First-principles data

monoclinic Ba2SnS4 in No. 14 | G₀W₀@r2SCAN (with r2SCAN's spin-orbit coupling added) | computed spin-orbit-corrected G0W0 minimum direct gap: 3.56 eV | computed difference between the direct and fundamental band gaps (G0W0+SOC): 0.00 eV
trigonal CsRb3InHf2ZrSbO12 in No. 156 | G₀W₀@r2SCAN (with r2SCAN's spin-orbit coupling added) | computed spin-orbit-corrected G0W0 minimum direct gap: 5.20 eV | computed difference between the direct and fundamental band gaps (G0W0+SOC): 0.00 eV
tetragonal Mg2Cd3TeSe4 in No. 119 | G₀W₀@r2SCAN (with r2SCAN's spin-orbit coupling added) | computed spin-orbit-corrected G0W0 minimum direct gap: 2.34 eV | computed difference between the direct and fundamental band gaps (G0W0+SOC): 0.00 eV
rhombohedral CdIn4As4Se in No. 160 | G₀W₀@r2SCAN (with r2SCAN's spin-orbit coupling added) | computed spin-orbit-corrected G0W0 minimum direct gap: 0.24 eV | computed difference between the direct and fundamental band gaps (G0W0+SOC): 0.00 eV
B4As3S4 in P-3 | G₀W₀@r2SCAN (with r2SCAN's spin-orbit coupling added) | computed spin-orbit-corrected G0W0 minimum direct gap: 1.85 eV | computed difference between the direct and fundamental band gaps (G0W0+SOC): 0.09 eV
monoclinic BiSbO2S in No. 11 | G₀W₀@r2SCAN (with r2SCAN's spin-orbit coupling added) | computed spin-orbit-corrected G0W0 minimum direct gap: 2.09 eV | computed difference between the direct and fundamental band gaps (G0W0+SOC): 0.11 eV
Sr9Sn3O2 in P-3m1 | G₀W₀@r2SCAN (with r2SCAN's spin-orbit coupling added) | computed spin-orbit-corrected G0W0 minimum direct gap: 0.38 eV | computed difference between the direct and fundamental band gaps (G0W0+SOC): 0.00 eV
rhombohedral Ge3Ir2Te3 in No. 148 | G₀W₀@r2SCAN (with r2SCAN's spin-orbit coupling added) | computed spin-orbit-corrected G0W0 minimum direct gap: 1.29 eV | computed difference between the direct and fundamental band gaps (G0W0+SOC): 0.00 eV
SiTeS in P21/c | G₀W₀@r2SCAN (with r2SCAN's spin-orbit coupling added) | computed spin-orbit-corrected G0W0 minimum direct gap: 2.88 eV | computed difference between the direct and fundamental band gaps (G0W0+SOC): 0.08 eV
monoclinic Bi2In4S9 in No. 11 | G₀W₀@r2SCAN (with r2SCAN's spin-orbit coupling added) | computed spin-orbit-corrected G0W0 minimum direct gap: 2.34 eV | computed difference between the direct and fundamental band gaps (G0W0+SOC): 0.05 eV
K3AlO3 in C2/m | G₀W₀@r2SCAN | computed spin-orbit-corrected G0W0 minimum direct gap: 5.86 eV | computed difference between the direct and fundamental band gaps (G0W0+SOC): 0.02 eV
hexagonal RbCdSF in No. 186 | G₀W₀@r2SCAN (with r2SCAN's spin-orbit coupling added) | computed spin-orbit-corrected G0W0 minimum direct gap: 3.70 eV | computed difference between the direct and fundamental band gaps (G0W0+SOC): 0.00 eV
triclinic NbSbO5 in No. 2 | G₀W₀@r2SCAN (with r2SCAN's spin-orbit coupling added) | computed spin-orbit-corrected G0W0 minimum direct gap: 4.61 eV | computed difference between the direct and fundamental band gaps (G0W0+SOC): 0.13 eV
Li6InN3 in Pnma | G₀W₀@r2SCAN (with r2SCAN's spin-orbit coupling added) | computed spin-orbit-corrected G0W0 minimum direct gap: 2.97 eV | computed difference between the direct and fundamental band gaps (G0W0+SOC): 0.00 eV
tetragonal LiMgTaO4 in No. 91 | G₀W₀@r2SCAN (with r2SCAN's spin-orbit coupling added) | computed spin-orbit-corrected G0W0 minimum direct gap: 7.11 eV | computed difference between the direct and fundamental band gaps (G0W0+SOC): 0.03 eV
trigonal ZnBe2N2 in No. 164 | G₀W₀@r2SCAN (with r2SCAN's spin-orbit coupling added) | computed spin-orbit-corrected G0W0 minimum direct gap: 5.39 eV | computed difference between the direct and fundamental band gaps (G0W0+SOC): 0.33 eV
monoclinic Zn4GaAlAs2Se4 in No. 6 | G₀W₀@r2SCAN (with r2SCAN's spin-orbit coupling added) | computed spin-orbit-corrected G0W0 minimum direct gap: 2.25 eV | computed difference between the direct and fundamental band gaps (G0W0+SOC): 0.00 eV
wurtzite magnesium selenide | G₀W₀@r2SCAN (with r2SCAN's spin-orbit coupling added) | computed spin-orbit-corrected G0W0 minimum direct gap: 4.48 eV | computed difference between the direct and fundamental band gaps (G0W0+SOC): 0.00 eV
orthorhombic HgZn4BeTe6 in No. 21 | G₀W₀@r2SCAN (with r2SCAN's spin-orbit coupling added) | computed spin-orbit-corrected G0W0 minimum direct gap: 2.00 eV | computed difference between the direct and fundamental band gaps (G0W0+SOC): 0.00 eV
Hg9Zn11Se16S4 in I-4 | G₀W₀@r2SCAN (with r2SCAN's spin-orbit coupling added) | computed spin-orbit-corrected G0W0 minimum direct gap: 1.21 eV | computed difference between the direct and fundamental band gaps (G0W0+SOC): 0.00 eV
orthorhombic ZnSiSe in No. 31 | G₀W₀@r2SCAN (with r2SCAN's spin-orbit coupling added) | computed spin-orbit-corrected G0W0 minimum direct gap: 2.38 eV | computed difference between the direct and fundamental band gaps (G0W0+SOC): 0.00 eV
rhombohedral Ca2Be2As2S in No. 166 | G₀W₀@r2SCAN (with r2SCAN's spin-orbit coupling added) | computed spin-orbit-corrected G0W0 minimum direct gap: 3.24 eV | computed difference between the direct and fundamental band gaps (G0W0+SOC): 1.34 eV
monoclinic Bi3SbS6 in No. 6 | G₀W₀@r2SCAN (with r2SCAN's spin-orbit coupling added) | computed spin-orbit-corrected G0W0 minimum direct gap: 1.30 eV | computed difference between the direct and fundamental band gaps (G0W0+SOC): 0.04 eV
Cd3SiO5 in P42/mcm | G₀W₀@r2SCAN (with r2SCAN's spin-orbit coupling added) | computed spin-orbit-corrected G0W0 minimum direct gap: 2.38 eV | computed difference between the direct and fundamental band gaps (G0W0+SOC): 0.63 eV